Computed values

LiYS2 (P-3m1)
functional: DFT (PBEsol)
static dielectric constant: 20.5

cubic LiTiRhPb (F$\bar{4}$3m)
functional: DFT (PBEsol)
static dielectric constant: 35.9